{"formula": "wurtzite aluminum nitride", "case": "Zr replacing Al neighboring O replacing N, charge +1, spin 1/2, about Cs symmetry, nucleus: Al with 4 N at 1.87 to 1.90 Å, 3.3 Å from the atom with the most spin", "xc": "PBEsol on HSE06 geometries", "remark": "the isotropic part lacks core polarization", "isotropic component of the aluminum-27 hyperfine interaction [MHz]": 22.7, "axial part b of the aluminum-27 hyperfine interaction (A∥ = A_iso + 2b) [MHz]": 1.57}
{"formula": "theta-alumina", "sg": "C2/m, No. 12", "case": "N replacing O neighboring Mg replacing Al, charge +1, spin 1/2, on the O site with 3 Al at a mean 1.83 Å and the Al site with 6 O at a mean 1.93 Å, about C1 symmetry, nucleus: Al with 3 O at 1.72 to 1.76 Å and 1 N at 1.91 Å, 1.91 Å from the atom with the most spin", "xc": "DD-PBE0 on HSE06 geometries", "remark": "the isotropic part lacks core polarization", "isotropic component of the aluminum-27 hyperfine interaction [MHz]": -26.1, "axial part b of the aluminum-27 hyperfine interaction (A∥ = A_iso + 2b) [MHz]": 1.38}
{"formula": "monoclinic zirconia", "case": "H interstitial defect neighboring Al replacing Zr, charge +1, spin 1/2, about C1 symmetry, nucleus: Al with 6 O at 1.88 to 2.17 Å, part of the defect, 2.95 Å from the atom with the most spin", "xc": "r2SCAN on HSE06 geometries", "remark": "a lower, rearranged state exists; the isotropic part lacks core polarization", "isotropic component of the aluminum-27 hyperfine interaction [MHz]": -0.95, "axial part b of the aluminum-27 hyperfine interaction (A∥ = A_iso + 2b) [MHz]": 0.51}